First-principles data

Pd$_3$Bi$_3$Sb (R-3), Au$_{Bi}$ center, on 1 of 12 sublattice sites by GGA-PBEsol -> density of states within about 0.4 eV of the Fermi level 0.461 states/eV per atom
L12 TiIr3 (Pm-3m), Mn substituting for Ir, 1 in 24 by HSE -> substitution energy 0.67 eV
Hf$_3$Ni$_4$Ge$_2$Si$_2$ (Immm) by AM05 (remark: doubtful: it includes the strain energy of another functional's geometry) -> formation energy -0.87 eV/atom
(11-20)-oriented Sr$_2$AgO$_2$Br surface (R-3m), 4.0 Å thick layer by GGA-PBEsol -> electron affinity 1.73 eV
plutonium ditelluride (P4/nmm), neutral Vac$_{Te}$ center (5-fold site), supercell size: 24 atoms by GGA-PBEsol -> mean outward shift of the defect site's first shell of neighbours 0.127 Å, largest shift of a host atom 0.139 Å
(11-20)-oriented BaCuBi surface (P-6m2), 11.6 Å thick layer by r²SCAN -> ionization energy 3.28 eV
TlSbP$_2$S$_6$ (P2$_1$), Cd$_{Tl}$ center, on 1 of 4 sublattice sites by r²SCAN -> substitution energy 1.13 eV
(100)-oriented Ni$_2$ZrGe$_2$ surface (P4/nmm), 3.8 Å thick layer by HSE -> density of states within about 0.2 eV of the Fermi level 0.556 states/eV per atom
(101)-oriented Hf$_2$Ti$_4$In$_2$C surface (I4/mmm), 14.7 Å thick layer by r2SCAN+SOC -> work function 4.35 eV
PdAu2Cu4Sn5 (P3m1), neutral Sn-on-Cu antisite (site 1 of 4), 36-atom cell by r²SCAN -> density of states within about 0.4 eV of the Fermi level 0.384 states/eV per atom
Mg$_3$MnN$_3$ (Cmcm), P$_{N}$ center (6-fold site), on 1 of 12 sublattice sites by DFT-LDA -> net spin moment of the cell 0.026 μB, largest spin moment on one atom 1.711 μB
tau4-FeAl$_3$Si$_2$ (Pbcn), Bi$_{Si}$ center, on 1 of 8 sublattice sites by r²SCAN -> lattice constant a 6.110 Å, lattice constant b 6.106 Å, lattice constant c 9.592 Å, mean distance from the doped site to its 9 nearest neighbours 2.826 Å, change in volume per atom 4.860 %
CrRu3 (Pmmn), (100) surface, 8.4 Å film by r2SCAN+rVV10 -> work function 4.85 eV
ordered Ga$_{0.625}$Al$_{0.375}$As (R3m), Be$_{Al}$ center (site 2 of 3), on 1 of 9 sublattice sites by PBEsol+D3 (remark: doubtful: it includes the strain energy of another functional's geometry) -> substitution energy 0.97 eV
Pd$_2$Au$_2$Zn (Fmmm) by GGA-PBEsol -> bulk modulus 177 GPa
Ba$_3$YSb$_2$O$_9$ (P-3m1), neutral Y$_{Ba}$ center (site 1 of 2), supercell size: 30 atoms by DFT-LDA (remark: doubtful: the cell's symmetry or starting geometry may have kept it from a lower structure) -> density of states within about 0.4 eV of the Fermi level 0.076 states/eV per atom
stannite-type Cu$_2$HgGeS$_4$, Hf$_{Cu}$ center, on 1 of 8 sublattice sites by HSE -> calculated widest gap near the Fermi level 0.663 eV, calculated gap between filled and empty levels 0.000 eV; vs experimental value: undoped Cu2HgGeS4 (high-temperature orthorhombic, Pmn21): band gap = 1.6 eV
Sn2Ge7Si3 (Cm) by GFN1-xTB (tight binding) -> shear modulus (Hill average) 31.03 GPa, Young's modulus (Hill average) 80.43 GPa, Poisson's ratio (Hill average) 0.296, Vickers hardness (empirical estimate) 4.685 GPa
ordered Hf$_{2.75}$Ti$_{0.25}$N$_4$ (Pm) by GGA-PBEsol -> hole mass (harmonic mean over directions) 0.719 m_e, highest zone-centre vibration of the computed cell 796.7 cm⁻¹
(110)-oriented inverse Heusler Fe$_2$CoSi surface, 7.8 Å thick layer by r2SCAN+rVV10 -> work function 4.87 eV
Sc$_4$RhPt$_2$Pd (R-3m), Al$_{Pt}$ center, on 1 of 8 sublattice sites by GGA-PBEsol -> substitution energy 1.58 eV
ordered K$_{0.5}$Rb$_{1.5}$CuAuCl$_2$Br$_4$ (P-4m2) by MACE-MPA-0+D3(BJ) (machine-learned potential) (remark: doubtful: the cell and its end members may not have kept one structure) -> energy of mixing from Rb2CuAuCl2Br4 and K2CuAuCl2Br4 in the I4/mmm structure 0.158 meV/atom
AgPd$_2$AuO$_4$ (P2/m), N$_{O}$ center (3-fold site), on 1 of 12 sublattice sites by GGA-PBEsol (remark: doubtful: it relaxed to a cell whose proportions differ from the given one's by over 8%) -> density of states within about 0.4 eV of the Fermi level 0.330 states/eV per atom
W$_6$PCl$_{17}$ (Imm2), neutral Vac$_{W}$ center (8-fold site), supercell size: 24 atoms by optB88-vdW -> net spin moment of the cell 0.000 μB, largest spin moment on one atom 0.001 μB